Relaxed structures from a DFT study of Ti(cyclo[CCHCHCHCHCH])(C6H6) adsorbed on Si/Ti-terminated Ti5Si3(0001)

They can include metastable forms and reference structures, such as a clean host or a free molecule. Learned potentials proposed many of the starting structures, and made any amorphous part.

A slab (C12H11Si36Ti55, net moment 2.1 μB), relaxed in rev-vdW-DF2 with the first 48 atoms held:
114
Lattice="12.894 0 0 -6.447 11.1665 0 0 0 25" pbc="T T F"
Si 6.447 0.807 6
Si 2.525 1.458 6
Si 10.369 1.458 6
Ti 0 1.858 6
Ti 4.838 2.793 6
Ti 8.056 2.793 6
Si 0 4.529 6
Si 3.922 5.18 6
Si 8.972 5.18 6
Ti 6.447 5.58 6
Ti -1.609 6.515 6
Ti 1.609 6.515 6
Si 6.447 8.251 6
Si -2.525 8.902 6
Si 2.525 8.902 6
Ti 0 9.303 6
Ti -4.838 10.237 6
Ti 4.838 10.237 6
Ti 4.298 0 7.276
Ti 8.596 0 7.276
Ti -2.149 3.722 7.276
Ti 2.149 3.722 7.276
Ti -4.298 7.444 7.276
Ti 4.298 7.444 7.276
Ti 1.609 0.929 8.552
Ti 11.285 0.929 8.552
Ti 6.447 1.864 8.552
Si 3.922 2.264 8.552
Si 8.972 2.264 8.552
Si 0 2.915 8.552
Ti 4.838 4.651 8.552
Ti 8.056 4.651 8.552
Ti 0 5.586 8.552
Si -2.525 5.987 8.552
Si 2.525 5.987 8.552
Si 6.447 6.637 8.552
Ti -1.609 8.373 8.552
Ti 1.609 8.373 8.552
Ti 6.447 9.308 8.552
Si -3.922 9.709 8.552
Si 3.922 9.709 8.552
Si 0 10.36 8.552
Ti 4.298 0 9.829
Ti 8.596 0 9.829
Ti -2.149 3.722 9.829
Ti 2.149 3.722 9.829
Ti -4.298 7.444 9.829
Ti 4.298 7.444 9.829
Ti 8.017 2.801 11.039
Ti -4.845 10.277 11.037
Ti 4.863 10.27 11.018
Si 6.445 0.782 11.068
Ti 0.002 1.831 11.07
Ti 4.883 2.809 11.062
Si 0.002 4.501 11.117
Si 3.904 5.172 11.093
Si 8.985 5.179 11.118
Ti 6.443 5.562 11.083
Ti -1.59 6.537 11.09
Ti 1.592 6.54 11.111
Si 6.461 8.237 11.116
Si -2.551 8.934 11.099
Si 2.556 8.939 11.105
Ti 0.003 9.276 11.095
Si 2.574 1.502 11.189
Si 10.32 1.492 11.182
Ti 4.252 7.417 12.385
Ti 4.37 0.01 12.533
Ti 8.517 0.006 12.521
Ti -2.165 3.791 12.546
Ti -4.217 7.422 12.496
Ti 2.16 3.824 12.556
Ti 6.444 1.901 13.455
Si 9.011 2.259 13.548
Ti 0.012 5.616 13.492
Si 6.467 6.806 13.452
Ti -1.599 8.364 13.471
Ti 1.592 8.377 13.487
Ti 6.44 9.422 13.525
Si -3.88 9.709 13.539
Si 3.873 9.682 13.472
Ti 1.482 0.856 13.556
Ti 11.362 0.868 13.601
Si 3.836 2.252 13.56
Si 0.002 2.939 13.597
Ti 4.928 4.643 13.611
Ti 7.852 4.586 13.594
Si -2.494 6.007 13.735
Si 2.546 6.056 13.806
Si -0.003 10.326 13.761
Ti 4.691 7.696 15.005
C 6.42 3.442 15.336
C 6.162 6.069 15.269
C 6.252 10.899 15.321
H 6.524 2.346 15.543
H 0.738 0.259 15.662
C 6.276 9.402 15.737
C 11.473 0.421 15.786
C 5.11 3.949 15.813
C 7.592 4.21 15.845
C 4.989 5.339 15.763
C 7.465 5.586 15.761
H 7.298 9.01 15.849
H 11.495 1.518 15.896
H 8.244 6.281 16.083
H 4.388 3.289 16.297
H 8.434 3.704 16.321
H 4.125 5.842 16.252
C 3.967 10.891 16.384
H 9.492 0.272 16.598
C 5.338 8.898 16.72
C 4.084 9.56 16.831
H 5.66 8.176 17.477
H 3.297 9.153 17.47

A slab (C12H11Si36Ti55, net moment 1.9 μB), relaxed in rev-vdW-DF2 with the first 48 atoms held:
114
Lattice="12.894 0 0 -6.447 11.1665 0 0 0 25" pbc="T T F"
Si 6.447 0.807 6
Si 2.525 1.458 6
Si 10.369 1.458 6
Ti 0 1.858 6
Ti 4.838 2.793 6
Ti 8.056 2.793 6
Si 0 4.529 6
Si 3.922 5.18 6
Si 8.972 5.18 6
Ti 6.447 5.58 6
Ti -1.609 6.515 6
Ti 1.609 6.515 6
Si 6.447 8.251 6
Si -2.525 8.902 6
Si 2.525 8.902 6
Ti 0 9.303 6
Ti -4.838 10.237 6
Ti 4.838 10.237 6
Ti 4.298 0 7.276
Ti 8.596 0 7.276
Ti -2.149 3.722 7.276
Ti 2.149 3.722 7.276
Ti -4.298 7.444 7.276
Ti 4.298 7.444 7.276
Ti 1.609 0.929 8.552
Ti 11.285 0.929 8.552
Ti 6.447 1.864 8.552
Si 3.922 2.264 8.552
Si 8.972 2.264 8.552
Si 0 2.915 8.552
Ti 4.838 4.651 8.552
Ti 8.056 4.651 8.552
Ti 0 5.586 8.552
Si -2.525 5.987 8.552
Si 2.525 5.987 8.552
Si 6.447 6.637 8.552
Ti -1.609 8.373 8.552
Ti 1.609 8.373 8.552
Ti 6.447 9.308 8.552
Si -3.922 9.709 8.552
Si 3.922 9.709 8.552
Si 0 10.36 8.552
Ti 4.298 0 9.829
Ti 8.596 0 9.829
Ti -2.149 3.722 9.829
Ti 2.149 3.722 9.829
Ti -4.298 7.444 9.829
Ti 4.298 7.444 9.829
Ti 0.028 1.828 11.035
Ti 6.434 5.545 11.026
Si 6.434 0.777 11.119
Si 10.357 1.477 11.111
Ti 4.883 2.821 11.062
Ti 8.031 2.793 11.072
Si 0.012 4.489 11.102
Si 3.9 5.188 11.057
Si 8.973 5.189 11.115
Ti -1.58 6.52 11.097
Ti 1.586 6.526 11.091
Si -2.547 8.909 11.105
Si 2.558 8.908 11.076
Ti 0.004 9.273 11.108
Ti -4.843 10.247 11.071
Ti 4.896 10.25 11.09
Si 2.587 1.481 11.167
Si 6.457 8.194 11.182
Ti 2.147 11.123 12.405
Ti -2.137 3.812 12.499
Ti 2.197 3.784 12.527
Ti -4.238 7.391 12.544
Ti 4.234 7.38 12.497
Ti -2.107 11.109 12.558
Ti 4.86 4.632 13.44
Ti 1.562 8.355 13.447
Ti 1.483 0.856 13.495
Ti 11.342 0.957 13.522
Si 9.088 2.218 13.457
Si 0.031 2.959 13.534
Ti -0.008 5.6 13.472
Si 6.448 6.679 13.507
Ti -1.6 8.379 13.495
Ti 6.466 1.92 13.606
Si 3.86 2.193 13.552
Ti 7.859 4.515 13.595
Ti 6.371 9.405 13.569
Si 3.876 9.623 13.601
Si -3.949 9.683 13.641
Si -2.49 6.008 13.752
Si 2.484 6.009 13.759
Si 0.054 10.358 13.767
Ti 8.896 0.266 15.072
C 8.28 2.373 15.254
C 6.126 3.876 15.344
C 5.155 9.685 15.344
C 5.781 11.046 15.343
H 5.222 4.507 15.54
H 11.418 1.937 15.574
H 5.858 8.825 15.559
C 11.099 0.878 15.671
C 7.071 1.69 15.735
C 5.914 2.477 15.787
C 8.506 3.732 15.769
C 7.367 4.518 15.85
H 0.214 0.019 15.991
H 9.494 4.069 16.092
H 3.47 8.493 16.121
C 3.843 9.52 16.059
H 7.106 0.709 16.275
H 4.987 2.17 16.272
H 7.341 5.507 16.309
C 10.248 0.634 16.823
C 3.392 10.47 17.003
H 10.007 1.423 17.537
H 2.693 10.181 17.792
